Calculated properties

With GGA-PBEsol, we obtain for VSn2Se6 (P-3m1, no. 164) an electronic DOS in a window of about ±0.2 eV centered on the Fermi energy of 0.388 states/eV per atom, a spin polarisation near the Fermi level of 67.50 % and a maximum local spin moment of 1.389 Bohr magnetons.
With GGA-PBEsol, we obtain for NaLiCo2O4 (Pmm2, no. 25) (remark: doubtful) an electronic DOS in a window of about ±0.2 eV centered on the Fermi energy of 0.375 states/eV per atom.
With rev-vdW-DF2, we obtain for CoI2 (P-3m1, no. 164) an electronic DOS in a window of about ±0.2 eV centered on the Fermi energy of 0.837 states/eV per atom, a Fermi velocity averaged over the Fermi surface of 2.427 10⁵ m/s, a spin polarisation near the Fermi level of 97.16 % and a maximum local spin moment of 0.910 Bohr magnetons.
With GGA-PBE, we obtain for SrAl2Si2 (P-3m1) an electronic DOS in a window of about ±0.2 eV centered on the Fermi energy of 0.131 states/eV per atom, a Drude plasma energy ħω_p averaged over directions of 1.643 eV, a basal-plane Drude plasma energy ħω_p of 1.885 eV, an unscreened plasma frequency along c of 0.998 eV, an orientation-averaged ρλ product of 86.24 10⁻¹⁶ Ω m² and a ρλ perpendicular to the c-axis of 67.85 10⁻¹⁶ Ω m².
With GGA-PBEsol, we obtain for ZrWMo2N4 (P2/m, no. 10) (at 3 gigapascals) an electronic DOS in a window of about ±0.2 eV centered on the Fermi energy of 0.436 states/eV per atom.
With GGA-PBEsol, we obtain for Ru2NiSi6 (I4/mmm) (on the lattice of Co2NiSi6) an electronic DOS in a window of about ±0.2 eV centered on the Fermi energy of 0.403 states/eV per atom.
Calculations on Ti2IrNiSi4 (Pm) with r2SCAN+rVV10 yield an electronic DOS in a window of about ±0.2 eV centered on the Fermi energy of 0.425 states/eV per atom.
With GGA-PBEsol, we obtain for Zn2NF (R3m, no. 160) an electronic DOS in a window of about ±0.2 eV centered on the Fermi energy of 0.160 states/eV per atom and a Fermi velocity averaged over the Fermi surface of 2.616 10⁵ m/s.
Calculations on W2CrN3 (P-6m2, no. 187) with GGA-PBEsol (remark: not the ground state) yield an electronic DOS in a window of about ±0.2 eV centered on the Fermi energy of 0.772 states/eV per atom, a spin polarisation near the Fermi level of 37.30 % and a maximum local spin moment of 1.459 Bohr magnetons.
Calculations on Hf4ZrC5 (R-3m, no. 166) (+1% (0001) biaxial strain) with GGA-PBEsol yield an electronic DOS in a window of about ±0.2 eV centered on the Fermi energy of 0.147 states/eV per atom.
Calculations on NiAs-type MoN (+4.5% (0001) biaxial strain) with vdW-DF-cx yield an electronic DOS in a window of about ±0.2 eV centered on the Fermi energy of 0.520 states/eV per atom and a Fermi velocity averaged over the Fermi surface of 6.164 10⁵ m/s.
With revPBE, we obtain for MgSnS2 (P4/mmm, no. 123) an electronic DOS in a window of about ±0.2 eV centered on the Fermi energy of 0.047 states/eV per atom.
With PW91, we obtain for TaNb2Ru3 (P4/mmm) (-1.2% biaxial strain in the (100) plane) an electronic DOS in a window of about ±0.2 eV centered on the Fermi energy of 1.032 states/eV per atom.
With RPBE, we obtain for BiAlPAs (Pmm2) (on the lattice of InAlPAs) an electronic DOS in a window of about ±0.2 eV centered on the Fermi energy of 0.191 states/eV per atom and a Fermi velocity averaged over the Fermi surface of 6.006 10⁵ m/s.
With GGA-PBE, we obtain for Ga2Pb (Fd-3m, no. 227) an electronic DOS in a window of about ±0.2 eV centered on the Fermi energy of 0.445 states/eV per atom.
Calculations on Li2InSn (Fm-3m, no. 225) (at 4 gigapascals) with r²SCAN yield an electronic DOS in a window of about ±0.2 eV centered on the Fermi energy of 0.226 states/eV per atom.